First-principles data

## NaLa2FeO6 [R-3]
r²SCAN+rVV10 results
largest spin moment on one atom: 2.480 μB

## Ni2SiO4 [Fd-3m], W substituting for Ni, 25% W
r²SCAN+rVV10 results
remark: doubtful: differences from other cells or methods may come from unequal k-meshes, smearings or other settings
largest spin moment on one atom: 1.608 μB

## CoPtF6 [R-3], (10-10) facet, 7.2 Å film
HISS results
largest spin moment on one atom: 3.221 μB

## PtSn2V2Se10 [Cm], sheet, 2 layers
HSE results
remark: not the ground state
largest spin moment on one atom: 1.813 μB

## 1T-VSe2 [P-3m1]
HSE06+D3(BJ) results
largest spin moment on one atom: 1.417 μB

## LiH3NI [P21], neutral missing H atom (VH) (site 3 of 3), 24-atom cell
rVV10 results
remark: doubtful: differences from other cells or methods may come from unequal k-meshes, smearings or other settings
largest spin moment on one atom: 0.290 μB

## BaMo2F8 [Immm], (010) surface, 8.3 Å film
r²SCAN+D3(BJ) results
remark: not the ground state
largest spin moment on one atom: 1.929 μB

## Al4CO4 [Cmc21], substitutional Nb impurity at the Al site (NbAl) (site 3 of 3), 6.25% Nb
HSE results
remark: doubtful: differences from other cells or methods may come from unequal k-meshes, smearings or other settings
largest spin moment on one atom: 0.877 μB

## NiCO5 [P1], neutral O interstitial, 35-atom cell
HSE results
largest spin moment on one atom: 1.638 μB

## CuTa2O6 [Imm2], (100) surface, 5.7 Å film
r²SCAN+D3(BJ)-ATM results
largest spin moment on one atom: 0.644 μB

## SrIrZnO5 [C2/c]
HSEsol results
largest spin moment on one atom: 1.371 μB

## SbFeO2F2 [C2/c]
GGA-PBEsol results
largest spin moment on one atom: 3.839 μB

## Y2CrMnO6 [P21/c]
r²SCAN results
remark: not the ground state
largest spin moment on one atom: 3.418 μB

## rhombohedral LaAlO3 [R-3c], W substituting for Al, 1 in 8
r²SCAN results
remark: doubtful: differences from other cells or methods may come from unequal k-meshes, smearings or other settings
largest spin moment on one atom: 1.439 μB

## Ca14Mg4SN11 [P1]
GGA-PBEsol results
largest spin moment on one atom: 0.048 μB

## Mn2ZrWO8 [Cmmm], (100) facet, 9.7 Å film
r²SCAN+rVV10 results
remark: not the ground state
largest spin moment on one atom: 4.162 μB